Computed values

At the PBEsol level, CoRhNi4Zn2C2 (I4/mmm) shows a bulk modulus B of 230 GPa. According to MACE-MPA-0 (machine-learned potential), LaAuAl (C2/m) has a bulk modulus B of 43 GPa. At the SevenNet-l3i5 (machine-learned potential) level, the Pd-Cu compound PdCu4 (C2/m) shows a bulk modulus B of 154 GPa. According to HSEsol, Co2P (cobalt phosphide) (I4/mmm) has a bulk modulus B of 278 GPa.